Calculated properties

ZrSi2GeO8 [No. 2] was studied in mBJ, where its computed band gap equals 4.16 eV.
Within PBE, KInHf2O6 [No. 123] (7.5 GPa) is found to have a computed band gap of 0.22 eV.